Calculations on Pd on Si's site in 4H-SiC in P63mc (on the hexagonal site of Si, net spin 2 μB at charge 0 and 3 μB at charge -1) with r2SCAN + one-dimensional multiphonon theory with HSE06 coupling (remark: from an extrapolated curve; other routes probably dominate; such values missed their lab check badly, and real capture can be far faster) yield a direct non-radiative multiphonon capture cross-section for holes at room temperature, defect initially in charge state -1 of 1.1e-18 cm².

Calculations on the gas-phase dissociation Rh(NH2)3 → Rh(NH2)2 + NH2 with CCSD(T)//ωB97X-D3(BJ) (remark: not checked against measurements) yield a 0 K bond dissociation energy of 2.99 eV.

With DFT-r2SCAN, we obtain for a Zn atom (with a share of the trapped electrons; neighbours O at 2.00, 2.02 and 2.07 Å; nearest metal Ga at 2.38 Å; 3.23 Å from the defect) at interstitial H (charge -1; as a hydroxyl; nearest metals Ga at 2.3 Å, Zn at 2.4 Å, Ga at 2.7 Å, Ga at 2.8 Å and Zn at 2.9 Å) in gallium zinc oxide (amorphous, 1 Ga per 2 Zn) (remark: not checked against measurements; a learned potential made the glass; metals trap two of the electrons, and in HSE06 such forms are almost never as stable as charge +1; without the cell's charged background, about 0.2 eV higher per unit of positive charge; with the core hole its sign may differ) a Zn 1s binding energy shift in the initial-state approximation, relative to the Zn mean in the pristine film of 0.30 eV and a Zn 1s binding energy shift without final-state effects, relative to the same atom in the absence of the defect of -0.09 eV.

With DFT-HSE06, we obtain for interstitial S in diamond cubic Si in Fd-3m (in the lowest form on its migration path) (remark: the same calculation in r2SCAN missed its lab check) a relaxation volume in charge state 0 of 18.2 Å^3.

With r2SCAN ΔSCF on r2SCAN+rVV10 geometries, we obtain for a C atom (in C2H3O2; bonded to 2 O and C) of reacted acetic acid (split into C2H3O2 (on In and Zn) and H (on O)) on bare a-InGaZnO₄ (coverage 0.86 per nm²) (remark: not checked against measurements; one small patch, and a learned potential made the glass; other products may be lower) an initial-state C 1s binding energy shift with respect to C bound to 2 O and another C in gaseous AcOH of 1.47 eV.

Calculations on the hafnium vacancy in monoclinic HfO₂ in P2₁/c (charge -3, spin 1/2, about C1 symmetry, nucleus: Hf with 7 O at 2.06 to 2.22 Å, 3.17 Å from the atom with the most spin) with DFT-HSE06 (remark: this charge is never the stable one) yield an atomic spin population (Voronoi partitioning) of -0.003 electrons and an atomic d spin population ρ_d (PAW sphere) of -0.002 electrons.

Calculations on the H-transfer step from adsorbed CH₃N(CH)CH₃ to the Cu(111) surface, CH₃N(CH)CH₃* → CH₃N(C)CH₃* + H* with r2SCAN+rVV10//rev-vdW-DF2 (remark: not checked against measurements) yield a reaction energy relative to isolated adsorbed species, without coadsorbate interactions of -0.17 eV.

Calculations on Li5Ni3N3 in P-62m with r2SCAN with spin–orbit coupling (remark: not checked against measurements) yield a ρ₀λ product along a (constant mean free path approximation) of 224 ×10⁻¹⁶ Ω m², a ρλ along the c axis at constant λ of 3.97 ×10⁻¹⁶ Ω m² and a direction-averaged ρ₀λ product (constant mean free path approximation) of 11.5 ×10⁻¹⁶ Ω m².

Calculations on the gas-phase dissociative electron attachment e⁻ + [AlMe2(OiPr)]2 → AlMe2(OiPr)⁻ + AlMe2(OiPr) with r2SCAN-D4//ωB97X-D3(BJ) (remark: not checked against measurements) yield a thermochemical threshold at 0 K of 2.52 eV.

With rev-vdW-DF2, we obtain for the reaction Ni(iPr-dad)2(g) + 2 SiH4(g) → NiSi2(s) + 4 CH3C(CH2)NH2(g) + 2 C2H4(g) + 2 H2(g) (iPr-dad: 1,4-diisopropyl-1,4-diazabutadiene) (remark: this method missed its lab check, putting depositions too far uphill) a reaction energy from total electronic energies of 0.49 eV, a Δ_rG at 200 °C, p_i = 1 bar for every gas of -3.62 eV, a Δ_rG at 300 °C, p_i = 1 bar for every gas of -4.47 eV and a Δ_rG at 400 °C, p_i = 1 bar for every gas of -5.31 eV.

With DFT-HSE06, we obtain for the Li adatom defect in free-standing monolayer MoTe₂ (2H phase) a stable charge state at midgap Fermi level of 1 e, a q_max (stable charge states) of 1 e and a most negative stable charge state of 0.00 e.

With r2SCAN on HSE06 geometries, we obtain for antisite gallium on the arsenic sublattice in zincblende GaAs (charge -1, spin 1/2, about C3v symmetry) a combined contribution of all arsenic atoms to the net spin magnetisation of 0.41 electrons and a combined contribution of all gallium atoms to the net spin magnetisation of 0.59 electrons.

Calculations on the aqueous equilibrium [Ga(H2O)6]³⁺ + C3H5NO2S²⁻ ⇌ [Ga(C3H5NO2S)(H2O)3]⁺ + 3 H2O (ligand, in any protonation state: L-cysteinate) with DLPNO-CCSD(T)/CBS//B3LYP-D4 plus ωB97M-V/SMD solvation with no outer waters (remark: the same calculation in ωB97M-V/SMD missed its lab check; the method's mean absolute error on like measurements is 9.5 log units) yield a log₁₀ K_bind (25 °C) of 44.5.

With scalar-relativistic Hartree-Fock, we obtain for a pair of neutral Ga and Hf atoms in vacuum (lowest electronic state found, relative to the separate atoms) (remark: not checked against measurements) an energy relative to the separated atoms at R = 0.8 Å of 444.3 eV and an energy relative to the separated atoms at R = 0.9 Å of 269.2 eV.

With r2SCAN with a full core hole, we obtain for an O atom (neighbours Ga at 1.81 Å (which has 4 O), Ga at 1.84 Å (5 O), Ga at 1.90 Å (5 O)) in amorphous Ga₂O₃ (defect-free, quenched sample 1, 1 eV broadening, energy scale calibrated to ZnO's measured peak) (remark: such values missed their lab check; a learned potential made the glass) an O K-edge absorption onset at a cross section of 0.25 Mb of 533.11 eV, a normalized first moment of the O K-edge XAS spectrum over 528–548 eV of 539.29 eV, a photon energy of the 1st of 2 absorption maxima at the oxygen K edge of 534.9 eV and an energy position of oxygen K-edge XANES peak 2 of 2 of 542.2 eV.

Calculations on a pair of neutral Br and W atoms in vacuum (lowest electronic state found, head-on collision, by centre-of-mass energy) with scalar-relativistic r2SCAN (remark: not checked against measurements; lacks spin-orbit coupling, which matters here) yield a distance of closest approach at 1 eV of 1.865 Å, a distance of closest approach at 3 eV of 1.797 Å, a distance of closest approach at 10 eV of 1.643 Å, a distance of closest approach at 30 eV of 1.433 Å and a distance of closest approach at 100 eV of 1.166 Å.

Calculations on the gas-phase protolysis SiH(CH3)3 + HCl → SiCl(CH3)3 + H2 with ωB97X-D3(BJ) yield a reaction entropy ΔS_r (298 K, 1 bar) of -25.3 J/(mol K) and a zero-point energy correction to the reaction enthalpy of -8.3 kJ/mol.

With HSE06 (partly with r2SCAN force constants) + T-matrix and Boltzmann transport, we obtain for As on N's site in β-Si3N4 in P63/m (6h N site, charge +2, As relaxed off the site, like an interstitial beside a vacancy, no free-carrier scattering, 1e20 defects/cm³) (remark: the same calculation in r2SCAN missed its lab check on dopants that give free carriers; the defect's scattering is probably a little low; this method makes the pure crystal's conductivity far too high) an average inverse phonon lifetime due to defects at 2 THz of 5.0 ns⁻¹, an average inverse phonon lifetime due to defects at 3 THz of 210 ns⁻¹, an average inverse phonon lifetime due to defects at 4 THz of 300 ns⁻¹, an average inverse phonon lifetime due to defects at 6 THz of 220 ns⁻¹, an average inverse phonon lifetime due to defects at 8 THz of 180 ns⁻¹ and an average inverse phonon lifetime due to defects at 12 THz of 180 ns⁻¹.

Calculations on RP-structured Ba₄Hf₃O₁₀ (stress-free, space group I4/mmm, the ideal Ruddlesden-Popper cell's axes a ≤ b, single domain at 0 K and fixed strain) with r2SCAN+rVV10 with PBEsol's Born charges and ε∞ yield a static dielectric constant ε_0 in the a direction of 32.5, a static κ along the b axis of 32.5 and a static dielectric tensor component ε_cc of 23.2.

Calculations on the surface dissociation step CH₃N* + * → CH₂N* + H* on Ni/Si-terminated NiSi(111) with harmonic transition-state theory on rev-vdW-DF2 (remark: this method missed its lab check on barriers) yield a log10 of the forward rate constant in s⁻¹ at 200 °C of 3.0, a log10 of the forward rate constant in s⁻¹ at 300 °C of 4.7, a log10 of the forward rate constant in s⁻¹ at 400 °C of 5.8 and a log10 of the reverse rate constant in s⁻¹ at 300 °C, per site at unit coverages of 3.0.

Calculations on a Zn atom (bonded to 3 O; 3.84 Å from the defect) at interstitial H (charge -1; as H on metal; nearest metals Ga at 1.6 Å, Zn at 2.0 Å, Zn at 2.8 Å, Zn at 2.9 Å and Zn at 3.1 Å) in gallium zinc oxide (amorphous, 1 Ga per 5 Zn) with LAK on r2SCAN geometries (remark: such values missed their lab check; a learned potential made the glass; usually not the lowest form at this charge; includes a lasting rearrangement of the glass) yield a ⁶⁷Zn quadrupole coupling constant (C_Q) of 53.3 MHz.

With scalar-relativistic ωB97M-V, we obtain for a pair of neutral Zr and Ba atoms in vacuum (lowest electronic state found, spin-unrestricted) (remark: unlike r2SCAN's) a number of spin-up minus spin-down electrons with the atoms 0.45 Å apart of 4, a number of spin-up minus spin-down electrons with the atoms 2 Å apart of 0.00, a number of spin-up minus spin-down electrons with the atoms 2.2 Å apart of 0.00 and a number of spin-up minus spin-down electrons with the atoms 2.4 Å apart of 0.00.

With r2SCAN+rVV10//rev-vdW-DF2, we obtain for solid Hf(NO3)4 (molecular crystal, space group P21/c, 4 formula units per primitive cell, hypothetical packing copied from the Ti analogue) (remark: the same calculation in rev-vdW-DF2 missed its lab check on differences between like compounds; melting and decomposition are ignored) a log10 vapour pressure (Pa) at -25 °C of -4.3, a log10 vapour pressure (Pa) at 25 °C of -0.9, a log10 vapour pressure (Pa) at 75 °C of 1.5 and a sublimation temperature T_sub at a vapour pressure of 1 mmHg of 364 K.

With PBE0-D3(BJ)//ωB97X-D3(BJ), we obtain for dissociative electron capture by gaseous SeH(SH) to give Se(SH) + H⁻ (remark: not checked against measurements) a thermochemical threshold at 0 K of 2.16 eV.

Calculations on a polar o-phase (Pca21) Hf₀.₅Zr₀.₅O₂ (001) film with 8 layers of metal ions and vacuum on both sides (polar axis c, Hf and Zr in alternate planes, with 1 × (OH⁻ added on the positive face and H⁺ added on the negative face) per 26 Å² cell) with r2SCAN+rVV10 (remark: not checked against measurements) yield an in-plane surface stress τ in the direction of the 5.04 Å cell vector (positive in tension) of 2.22 N/m, a surface stress ⊥ 5.04 Å cell edge (+ tensile, − compressive) of -0.46 N/m and an absolute off-diagonal component of the surface stress tensor, with one axis along the 5.04 Å cell edge of 2.49 N/m.

Calculations on the O_Rh substitutional defect 3.3 Å beneath the Si-terminated MnP-type RhSi(011) surface (axes b < a < c, O relaxes off the site) with BEEF-vdW on rescaled rev-vdW-DF2 geometries (remark: the same calculation in rev-vdW-DF2 missed its lab check on pure metals) yield a ΔE for host + H₂O(g) → host with O replacing one Rh + H₂(g) + Rh(s) of 2.65 eV.

Calculations on SiHF⁺ formation from gas-phase SiH₂F (e⁻ + SiH₂F → SiHF⁺ + H + 2e⁻) with ωB97M-V//ωB97X-D3(BJ) (remark: not checked against measurements) yield a thermochemical threshold at 0 K of 11.76 eV.

Calculations on an ordered monolayer of the phosphonic acid C12H24F3O3P (R-PO(OH)2 → RPO3H* + ½ H2, R = 12,12,12-trifluorododecyl) on clean Mo(110) with r2SCAN+rVV10 on rev-vdW-DF2 geometries (remark: not checked against measurements; a small difference, which magnifies errors) yield an incremental reaction energy per added molecule (3.58 → 4.09 nm⁻², negative if exothermic) of -4.4 eV and an incremental reaction energy per added molecule (4.09 → 4.77 nm⁻², negative if exothermic) of -4.9 eV.

Calculations on a free-standing (112) film of 8 cation layers cut from tetragonal (P42/nmc) ZrO2 (indexed on a 3.6 × 3.6 × 5.2 Å cell, with 1 H2O taken up on each face per 37 Å² cell) with r2SCAN+rVV10 (remark: the same calculation in HSE06 missed its lab check; it may have no barrier to the lower form; sensitive to the arrangement of H; only metastable; the k-mesh can miss a band edge) yield an ionisation potential from the bulk valence band maximum averaged over the two faces of 7.67 eV.

Calculations on the reaction aniline → NHPh* + H* (by N-H scission, opening one of the surface's Si-Ge bonds) on Si₀.₅Ge₀.₅(100)-(2×1) slab with one H adsorbed on each atom of the surface dimers (1.22 nm² cell) with optB88-vdW//r2SCAN+rVV10 (remark: not checked against measurements; one random arrangement of the alloy) yield a ΔE, separated reactants → adsorbed products of -0.59 eV.

Calculations on the reactant complex (RC) of the protolysis HfCl₄(g) + HCOOH(g) → Hf(HCOO)Cl₃(g) + HCl(g) (singlet) with ωB97X-D3(BJ) yield a H–Cl distance (bond formed in the reaction) of 2.10 Å and a Mayer bond order of the H–Cl bond formed in the reaction of 0.14.

With PBEsol on HSE06 geometries, we obtain for the mean line of the regular Si atoms inside the amorphous SiO2 on the channel's lower face in a stack of HfO2/SiO2 on Si(110) (remark: one small model of the interface; the frozen core made Si's shifts 12% too large in test molecules) a σ(ΔE_B) over atoms for Si 2p (initial state) of 0.23 eV.